DFT results

La4Bi3Te [Pmmm]; r2SCAN+SOC (remark: doubtful: it includes the strain energy of another functional's geometry); energy relative to the ordered I4/mmm structure: 2.240 meV/atom
VAl2Fe [Cccm]; r2SCAN meta-GGA (remark: doubtful: it includes the strain energy of another functional's geometry); energy relative to the ordered I4/mmm structure: 52.06 meV/atom
Au6InSn [Cmmm]; PET-MAD-S 1.6 (machine-learned potential); energy relative to the ordered I4/mmm structure: -0.798 meV/atom
Li3UO4 [Pmmm]; SevenNet-l3i5 (machine-learned potential); energy relative to the ordered I4/mmm structure: 190.8 meV/atom
NiAu2 [Cmmm], ordered Cmmm structure; SCAN; energy relative to the ordered I4/mmm structure: 40.30 meV/atom
Cs3H2F [Cmmm]; DFT-LDA (remark: doubtful: it includes the strain energy of another functional's geometry); energy relative to the ordered I4/mmm structure: -0.267 meV/atom
Sc4SiSe2S [Pmmm]; HSE06 hybrid DFT (remark: doubtful: it includes the strain energy of another functional's geometry); energy relative to the ordered I4/mmm structure: 18.31 meV/atom
TiNbRh6In4 [Cmmm]; HISS (remark: doubtful: it includes the strain energy of another functional's geometry); energy relative to the ordered I4/mmm structure: 4.803 meV/atom
CdPd5Zn2 [P42/mmc]; TM (remark: doubtful: it includes the strain energy of another functional's geometry); energy relative to the ordered I4/mmm structure: -28.46 meV/atom
Sc4GeSe3 [P2/c]; DFT-LDA (remark: doubtful: it includes the strain energy of another functional's geometry); energy relative to the ordered I4/mmm structure: 3.394 meV/atom
Fe5CoRh2 [P4/mmm]; r2SCAN meta-GGA (remark: doubtful: it includes the strain energy of another functional's geometry); energy relative to the ordered I4/mmm structure: -5.863 meV/atom
Y4Sb3Bi [Pmmm]; rMS-RPBEl (remark: doubtful: it includes the strain energy of another functional's geometry); energy relative to the ordered I4/mmm structure: -0.498 meV/atom